Simulation summary

Crystal	Symmetry	experimental value	Functional	Result
As2GeO7	Pnn2	-	r2SCAN+rVV10, averaged at 300 K	⟨mh*⟩ 7.75 m_0
tantalum pentoxide	I-4m2	Ta2O5 (phase not stated): cohesive energy = 7.16 eV per atom (atomization enthalpy at 298 K, from measured heats, thermochemical cycle); Ta2O5 (α, tetragonal): density = 8.37 g/cm³	DFT-r2SCAN	theoretical density 7.55 g cm⁻³; formation energy with respect to competing phases 61 meV atom⁻¹; E_coh 7.33 eV per atom
InNd2Ni2	Immm	-	DFT-r2SCAN	modulus of rigidity (G) 27 GPa; Young's modulus 72 GPa
Zr2Se3	C2/m	-	r2SCAN+rVV10	total magnetic moment per atom 0.0 μB per atom
LuCdAsSe	P63mc	-	DFT-r2SCAN	optical dielectric constant calculated with r2SCAN 9.14
SbTe3Tl3	P213	-	r2SCAN+rVV10	total magnetic moment per atom 0.0 μB per atom
Cl6MgZn2	I212121	-	DFT-HSE06	calculated direct gap Eg^dir 5.87 eV
potassium dimolybdate	P-1	-	DFT-PBEsol	theoretical density 3.64 g cm⁻³; formation energy with respect to competing phases -15 meV atom⁻¹